| compound | space group | system | theory | remark | result |
|---|---|---|---|---|---|
| trigonal Al2NbHf3C2 | P3m1 | Pb-for-Al substitution (Pb_Al) (next to 6 Al, 3 Hf and 3 Nb), site fraction 1/8 | r2SCAN+SOC | - | density of states within about 0.4 eV of the Fermi level 0.297 states/eV per atom |
| Hf4NbCN4 | R3m | neutral Hf vacancy (site 2 of 4), 30-atom cell | DFT-r2SCAN | - | density of states within about 0.4 eV of the Fermi level 0.188 states/eV per atom |
| ScPtPdIn | F-43m | Tl substituting for In, 1 in 8 | HSEsol | - | density of states within about 0.4 eV of the Fermi level 0.374 states/eV per atom |
| Ba2Mg6Sn3 | P31m | Ca substituting for Mg (7-fold site), 1 in 18 | DFT-r2SCAN | - | density of states within about 0.4 eV of the Fermi level 0.346 states/eV per atom |
| damiaoite (In2Pt) | - | Hf-for-In substitution (Hf_In), site fraction 1/16 | DFT-HSE06 | - | density of states within about 0.4 eV of the Fermi level 0.397 states/eV per atom |
| Pd3NiSe6 | R3 | neutral Pd vacancy (site 3 of 3), 30-atom cell | DFT-r2SCAN | - | density of states within about 0.4 eV of the Fermi level 0.529 states/eV per atom |
| orthorhombic Ag2BaSb2 | Cmme | Ca-for-Ba substitution (Ca_Ba), site fraction 1/6 | DFT-PBEsol | - | density of states within about 0.4 eV of the Fermi level 0.286 states/eV per atom |
| tetragonal GaIr2Mg2 | P4/mbm | neutral Ga-on-Mg antisite (Ga_Mg), 40-atom simulation cell | DFT-HSE06 | - | density of states within about 0.4 eV of the Fermi level 0.192 states/eV per atom |
| monoclinic FeZr10Sb5 | C2 | - | DFT-HSE06 | - | density of states within about 0.4 eV of the Fermi level 0.565 states/eV per atom; spin polarisation near the Fermi level -6.10 %; largest spin moment on one atom 3.247 μB |
| trigonal In3Pd2 | P-3m1 | - | DFT-PBEsol | - | density of states within about 0.4 eV of the Fermi level 0.282 states/eV per atom |
| cubic W4BaO12 | Im-3m | - | r2SCAN+SOC | - | density of states within about 0.4 eV of the Fermi level 0.164 states/eV per atom |
| tetragonal Bi3AuPd12 | P4/mmm | Pt-for-Pd substitution (Pt_Pd) (site 2 of 5), site fraction 1/24 | DFT-r2SCAN | - | density of states within about 0.4 eV of the Fermi level 0.476 states/eV per atom |
| Hf3Ta2S3Se7 | P3m1 | neutral S vacancy (site 1 of 3), 45-atom cell | rVV10 | - | density of states within about 0.4 eV of the Fermi level 0.346 states/eV per atom |
| hexagonal WV2CrN4 | P-6m2 | neutral vanadium vacancy (Vac_V), 32-atom simulation cell | DFT-PBEsol | - | density of states within about 0.4 eV of the Fermi level 0.471 states/eV per atom; spin polarisation near the Fermi level 2.13 %; net spin moment of the cell 1.201 μB; largest spin moment on one atom 0.537 μB |
| Rh2InSi | P4/mmm | neutral Rh vacancy, 32-atom cell | DFT-r2SCAN | - | density of states within about 0.4 eV of the Fermi level 0.323 states/eV per atom |
| trigonal InSb4Te7 | P-3m1 | - | rSCAN | - | density of states within about 0.4 eV of the Fermi level 0.234 states/eV per atom |
| hcp Fe | P63/mmc | Ag substituting for Fe, 1 in 36 | DFT-r2SCAN | - | density of states within about 0.4 eV of the Fermi level 0.921 states/eV per atom; spin polarisation near the Fermi level -69.91 %; net spin moment of the cell 96.26 μB; largest spin moment on one atom 2.907 μB |
| tetragonal Al2InIr3 | P4/mmm | neutral interstitial N atom (N_i), 24-atom simulation cell | BLYP | - | density of states within about 0.4 eV of the Fermi level 0.282 states/eV per atom |
| L10 PdMn | - | Pb-for-Mn substitution (Pb_Mn), site fraction 1/16 | r2SCAN+rVV10 | - | density of states within about 0.4 eV of the Fermi level 0.332 states/eV per atom; spin polarisation near the Fermi level -0.63 %; net spin moment of the cell 4.278 μB; largest spin moment on one atom 4.279 μB |
| rhombohedral Au7K4Ge2 | R-3m | Ga-for-Ge substitution (Ga_Ge), site fraction 1/4 | BLYP | - | density of states within about 0.4 eV of the Fermi level 0.237 states/eV per atom |
| PbO2 | Pnma | Mn substituting for Pb, 1 in 8 | DFT (LDA) | - | density of states within about 0.4 eV of the Fermi level 0.133 states/eV per atom; spin polarisation near the Fermi level 77.71 %; net spin moment of the cell 2.764 μB; largest spin moment on one atom 2.306 μB |
| hexagonal Ga3Pu | - | Al-for-Ga substitution (Al_Ga), site fraction 1/18 | DFT-PBEsol | not the ground state | density of states within about 0.4 eV of the Fermi level 1.789 states/eV per atom; spin polarisation near the Fermi level 75.55 %; net spin moment of the cell 32.03 μB; largest spin moment on one atom 4.822 μB |
| tetragonal Cu2Y2Mg | P4/mbm | neutral Y self-interstitial (Y_i), 30-atom simulation cell | DFT-HSE06 | - | density of states within about 0.4 eV of the Fermi level 0.588 states/eV per atom |
| Magnéli phase Ti6O11 | P-1 | F-for-O substitution (F_O) (site 1 of 11), site fraction 1/22 | DFT-r2SCAN | - | density of states within about 0.4 eV of the Fermi level 0.420 states/eV per atom; spin polarisation near the Fermi level 63.70 %; net spin moment of the cell 5 μB; largest spin moment on one atom 0.482 μB |